Calculated properties

Compound & Case & Method & Remark & Result \\
\hline
Ta(110) (clean surface) & ordered monolayer of the carboxylic acid C7HF5O2 (R-COOH → RCOO* + ½ H2, R = pentafluorophenyl), 4.35 molecules per nm², 2 per cell & rev-vdW-DF2 & not checked against measurements; a carboxylate has bent over, and binds through its carbon too & ΔE$_{rxn}$ per molecule (vs uncoated surface + gas, negative if favourable) -3.69 eV; reaction energy per unit area relative to the uncoated surface and gas-phase molecules (negative = favorable) -16.0 eV/nm² \\
Ag(111) (clean surface) & ordered monolayer of the phosphonic acid C11H23O3P (R-PO(OH)2 → RPO3H* + ½ H2, R = undec-10-enyl), 4.63 molecules per nm², 1 per cell & rev-vdW-DF2 & not checked against measurements & ΔE$_{rxn}$ per molecule (vs uncoated surface + gas, negative if favourable) -1.85 eV; reaction energy per unit area relative to the uncoated surface and gas-phase molecules (negative = favorable) -8.6 eV/nm²; WF of the uncoated surface 4.77 eV \\
Ir(111) (clean surface) & ordered monolayer of the phosphonic acid C12H24F3O3P (R-PO(OH)2 → RPO3H* + ½ H2, R = 12,12,12-trifluorododecyl), 3.14 molecules per nm², 1 per cell & BEEF-vdW on rev-vdW-DF2 geometries & not checked against measurements; a thicker slab probably binds a little more strongly & ΔE$_{rxn}$ per molecule (vs uncoated surface + gas, negative if favourable) -1.71 eV \\
bare (100) surface of TiN & ordered monolayer of the thiol C7H8S (R-SH → RS* + ½ H2, R = benzyl), 3.2 molecules per nm², 2 per cell & rev-vdW-DF2 & not checked against measurements & ΔE$_{rxn}$ per molecule (vs uncoated surface + gas, negative if favourable) -1.56 eV; reaction energy per unit area relative to the uncoated surface and gas-phase molecules (negative = favorable) -5.0 eV/nm²; WF of the uncoated surface 3.18 eV \\
bare tetragonal SrTiO3(001), TiO2-ended & ordered monolayer of the alcohol C4H10O (R-OH → RO* + H*, R = butyl, H* on a surface anion), 4.95 molecules per nm², 3 per cell & optB88-vdW on rev-vdW-DF2 geometries & not checked against measurements; protons moved, so the layer isn't quite the equation's product & ΔE$_{rxn}$ per molecule (vs uncoated surface + gas, negative if favourable) -1.80 eV \\
bare NiAl(110) & ordered monolayer of the amine C12H27N (R-NH2 → RNH2*, R = dodecyl), 3.46 molecules per nm², 2 per cell & rev-vdW-DF2 & not checked against measurements & ΔE$_{rxn}$ per molecule (vs uncoated surface + gas, negative if favourable) -1.75 eV; reaction energy per unit area relative to the uncoated surface and gas-phase molecules (negative = favorable) -6.0 eV/nm²; WF of the uncoated surface 4.92 eV \\
bare wurtzite ZnO(10-10) & ordered monolayer of the phosphonic acid C11H25O4P (R-PO(OH)2 → RPO3H* + H*, R = 11-hydroxyundecyl, H* on a surface anion), 3.98 molecules per nm², 2 per cell & r2SCAN+rVV10 on rev-vdW-DF2 geometries & not checked against measurements; a proton has passed between the heads, so the equation gives their average form & ΔE$_{rxn}$ per molecule (vs uncoated surface + gas, negative if favourable) -4.05 eV \\
bare (001)-oriented monoclinic WO$_{3}$ surface & ordered monolayer of the phosphonic acid C6H2F5O3P (R-PO(OH)2 → RPO3H* + H*, R = pentafluorophenyl, H* on a surface anion), 3.69 molecules per nm², 2 per cell & BEEF-vdW on rev-vdW-DF2 geometries & not checked against measurements; protons moved, so the layer isn't quite the equation's product & ΔE$_{rxn}$ per molecule (vs uncoated surface + gas, negative if favourable) -1.54 eV \\